Computed values

r²SCAN+U+rVV10 predicts that Fe₂I₅Br (space group P1, no. 1) has a distance between the nearest iron and bromine atoms of 2.30 angstrom and a distance between the nearest iron and iodine atoms of 2.49 angstrom.

r2SCAN gives ZrNiSiP (space group P4/nmm, no. 129) a distance between the nearest nickel and phosphorus atoms of 2.27 angstrom, a distance between nearest silicon atoms of 2.53 angstrom and a distance between the nearest zirconium and phosphorus atoms of 2.72 angstrom.